r²SCAN with HSE06 band edges run on CaSi2O5 (P-1), interstitial Si finished: zero phonon line (electron capture at charge +3) = 3.71 eV, relaxation energy (electron capture at charge +3) = 1.87 eV, mean phonon energy (electron capture at charge +3) = 67 meV, lower bound on the Huang Rhys factor (electron capture at charge +3) = 28.0, classical barrier to nonradiative capture (electron capture at charge +3) = 0.45 eV, emission peak if radiative (electron capture at charge +3) = 1.84 eV
r²SCAN+rVV10 with HSE06 band edges run on orthorhombic MgSb₂Sr₂ (Cmc2₁, No. 36), Sr self-interstitial (Srᵢ) finished: transition level above valence band (+2/+1) = 1.28 eV, transition level below conduction band (+2/+1) = 0.08 eV, transition level above valence band (+1/0) = 1.34 eV, transition level below conduction band (+1/0) = 0.02 eV
DFT-r2SCAN run on hexagonal Au₂GaMg (10-12) (P6₃/mmc, No. 194), terminated by a half layer of Au, with MgAu beneath finished: outer atoms move out from slab middle (Au) = -0.37 Å
r²SCAN+rVV10 run on rhombohedral ScSe₃Si (R-3, No. 148) finished: energy above hull = 0.0 meV/atom, cohesive energy = 4.64 eV/atom, density = 4.24 g/cm³
DFT-HSE06 run on rhombohedral InTe (R-3m, No. 166), In vacancy defect (Vac(In)) (remark: further charges may be stable) finished: transition level above valence band (0/-1) = 0.03 eV, transition level below conduction band (0/-1) = 0.93 eV
DFT-r2SCAN run on tetragonal Cd₂GeP₄Si (I-4, No. 82), neutral Ge vacancy defect (Vac(Ge)), Ge-rich regime (remark: ends as P on Ge's site beside a vacancy of P) finished: formation energy = 2.34 eV
r²SCAN+rVV10 with HSE06 band edges run on rock-salt SeSr (Fm-3m, No. 225), Li interstitial (Liᵢ), defect formation energy minimized over growth conditions finished: formation energy with Fermi level in mid gap = -0.30 eV
r²SCAN with HSE06 band edges run on 6H-CSi, Si self-interstitial (Siᵢ) (remark: further charges may be stable) finished: zero phonon line (hole capture at charge +3) = 1.63 eV, relaxation energy (hole capture at charge +3) = 0.19 eV, mean phonon energy (hole capture at charge +3) = 89 meV, lower bound on the Huang Rhys factor (hole capture at charge +3) = 2.1, classical barrier to nonradiative capture (hole capture at charge +3) = 2.80 eV, emission peak if radiative (hole capture at charge +3) = 1.45 eV
DFT-r2SCAN run on monoclinic O₅TaV (P2₁/c, No. 14) finished: nearest neighbours (V–O) = 1.69 Å, nearest neighbours (Ta–O) = 1.90 Å
r²SCAN+rVV10 with HSE06 band edges run on tetragonal AgCd₂GaSe₄ (I-42m, No. 121), substitutional F on the Se site (F(Se)), defect formation energy minimized over growth conditions finished: formation energy with Fermi level in mid gap = 1.37 eV
PBE0 run on beta-Si3N4 (P63/m), O on N's site next to P on Si's site (remark: some electrons of O_N–P_Si(-4) may be the host's own; O_N–P_Si(-4) may not be converged; the host may rearrange around O_N(-1); some electrons of P_Si(-3) may be the host's own) finished: binding energy (positive if they attract) (O_N(-1) + P_Si(-3) → O_N–P_Si(-4)) = 1.13 eV
r²SCAN with HSE06 band edges run on inverse spinel Ga₂MgO₄ (Imma, No. 74), substitutional Zn on the Ga site (Zn(Ga)), Wyckoff position 4e (0, 0.25, 0.63), at the chemical potential limit most favorable to the defect (remark: further charges may be stable) finished: formation energy with Fermi level at valence band top (charge 0) = 1.60 eV, formation energy with Fermi level at valence band top (charge -1) = 3.12 eV